An O atom (bonded to 3 In; 3.47 Å from the defect) at interstitial H (charge -1; as a hydroxyl; nearest metals Zn at 2.6 Å, In at 2.8 Å, In at 2.9 Å, In at 3.1 Å and In at 3.1 Å) in amorphous indium gallium zinc oxide with an atomic ratio of In:Ga:Zn = 5:1:3 was studied in LAK on r2SCAN geometries (remark: such values missed their lab check; a learned potential made the glass; metals trap two of the electrons, and in HSE06 such forms are almost never as stable as charge +1; includes a lasting rearrangement of the glass), where its C_Q(¹⁷O) equals 3.99 MHz.

An O atom (bonded to 1 In, 1 Ga and 1 Zn; 3.82 Å from the defect) at interstitial H (charge -1; as H on metal; nearest metals Ga at 1.6 Å, Zn at 1.8 Å, Zn at 2.9 Å, Ga at 3.1 Å and Zn at 3.5 Å) in InGaZnO4 (amorphous) was studied in LAK on r2SCAN geometries (remark: such values missed their lab check; a learned potential made the glass; usually not the lowest form at this charge; includes a lasting rearrangement of the glass; the sign means little, as η is near 1), where its C_Q(¹⁷O) equals -4.45 MHz.

An O atom (bonded to 3 In and 1 Zn; 2.75 Å from the defect) at an O vacancy (charge 0; the missing O was bonded to 1 In, 1 Ga and 1 Zn; nearest metals Ga at 1.6 Å, Zn at 1.6 Å, In at 2.0 Å, In at 3.5 Å and Ga at 3.6 Å) in amorphous indium gallium zinc oxide with an atomic ratio of In:Ga:Zn = 2:1:2 was studied in HSE06 on r2SCAN geometries (remark: such values missed their lab check; a learned potential made the glass), where its C_Q(¹⁷O) equals 2.17 MHz.

An O atom (bonded to 2 In and 2 Zn; 3.38 Å from the defect) at an O vacancy (charge +2; the missing O was bonded to 2 In and 1 Ga; nearest metals Ga at 2.0 Å, In at 2.0 Å, In at 2.9 Å, In at 3.4 Å and Ga at 3.5 Å) in amorphous In-Ga-Zn oxide (In:Ga:Zn = 1:2:1) was studied in HSE06 on r2SCAN geometries (remark: such values missed their lab check; a learned potential made the glass; includes a lasting rearrangement of the glass), where its C_Q(¹⁷O) equals -2.67 MHz.

Within DFT-r2SCAN, an O atom (bonded to 2 In and 2 Zn; 2.93 Å from the defect) at an O vacancy holding one H (charge +1; as H on metal; the missing O was bonded to 3 In and 1 Zn; nearest metals Zn at 2.0 Å, In at 2.1 Å, In at 2.2 Å, In at 2.7 Å and Zn at 2.8 Å) in amorphous ternary oxide containing indium and zinc in a mole ratio of 1 to 3 (remark: such values missed their lab check; a learned potential made the glass; the sign means little, as η is near 1) is found to have a C_Q(¹⁷O) of 3.19 MHz and an EFG asymmetry parameter η of 0.92.

Within LAK on r2SCAN geometries, an O atom (bonded to 2 In and 2 Zn; 3.30 Å from the defect) at an O vacancy holding one H (charge +1; as H on metal; the missing O was bonded to 1 In and 3 Zn; nearest metals Zn at 1.9 Å, Zn at 2.0 Å, Zn at 2.1 Å, Zn at 2.7 Å and In at 3.0 Å) in amorphous ternary oxide containing indium and zinc in a mole ratio of 1 to 1 (remark: such values missed their lab check; a learned potential made the glass; includes a lasting rearrangement of the glass) is found to have a C_Q(¹⁷O) of 2.25 MHz.

An O atom (bonded to 1 In and 3 Zn; 3.28 Å from the defect) at an O vacancy (charge 0; the missing O was bonded to 2 In and 2 Zn; nearest metals In at 1.7 Å, Zn at 2.2 Å, In at 2.4 Å, Zn at 2.6 Å and Zn at 3.3 Å) in amorphous ternary oxide containing indium and zinc in a mole ratio of 2 to 1 was studied in HSE06 on r2SCAN geometries (remark: such values missed their lab check; a learned potential made the glass), where its C_Q(¹⁷O) equals -2.79 MHz.

Within LAK on r2SCAN geometries, an O atom (bonded to 1 In and 3 Zn; 3.92 Å from the defect) at interstitial H (charge -1; as H on metal; nearest metals Zn at 1.6 Å, Zn at 1.9 Å, Zn at 2.4 Å, Zn at 2.4 Å and Zn at 2.9 Å) in amorphous ternary oxide containing indium and zinc in a mole ratio of 1 to 5 (remark: such values missed their lab check; a learned potential made the glass; usually not the lowest form at this charge; the sign means little, as η is near 1) is found to have a C_Q(¹⁷O) of 1.28 MHz.

Within LAK on r2SCAN geometries, an O atom (bonded to 1 In and 2 Ga; 2.75 Å from the defect) at an O vacancy (charge +2; the missing O was bonded to 1 In and 3 Ga; nearest metals Ga at 2.2 Å, In at 2.3 Å, Ga at 2.5 Å, Ga at 2.6 Å and Ga at 3.0 Å) in amorphous indium gallium zinc oxide with an atomic ratio of In:Ga:Zn = 1:3:2 (remark: such values missed their lab check; a learned potential made the glass) is found to have a C_Q(¹⁷O) of 4.72 MHz.

Within LAK on r2SCAN geometries, an O atom (bonded to 2 In and 2 Zn; 3.20 Å from the defect) at an O vacancy holding one H (charge +1; as H on metal; the missing O was bonded to 2 In and 2 Zn; nearest metals Zn at 2.0 Å, In at 2.2 Å, In at 2.2 Å, Zn at 2.5 Å and Zn at 3.5 Å) in amorphous indium gallium zinc oxide with an atomic ratio of In:Ga:Zn = 2:1:1 (remark: such values missed their lab check; a learned potential made the glass) is found to have a C_Q(¹⁷O) of -3.71 MHz.

Within DFT-r2SCAN, an O atom (bonded to 2 In, 1 Ga and 1 Zn; 3.52 Å from the defect) at an O vacancy (charge 0; the missing O was bonded to 1 In, 1 Ga and 1 Zn; nearest metals In at 1.4 Å, Zn at 1.9 Å, Zn at 2.7 Å, Ga at 3.1 Å and In at 3.4 Å) in amorphous indium gallium zinc oxide with an atomic ratio of In:Ga:Zn = 4:2:3 (remark: such values missed their lab check; a learned potential made the glass; the sign means little, as η is near 1) is found to have a C_Q(¹⁷O) of 3.21 MHz and an EFG asymmetry parameter η of 0.93.

An O atom (bonded to 3 Ga; 2.30 Å from the defect) at an O vacancy holding one H (charge -1; as H on metal; the missing O was bonded to 3 Ga; nearest metals Ga at 1.8 Å, Ga at 1.9 Å, Ga at 2.4 Å, Ga at 3.3 Å and Ga at 3.6 Å) in Ga2O3 (amorphous) was studied in HSE06 on r2SCAN geometries (remark: such values missed their lab check; a learned potential made the glass; metals trap two of the electrons, and in HSE06 such forms are almost never as stable as charge +1), where its C_Q(¹⁷O) equals 6.25 MHz.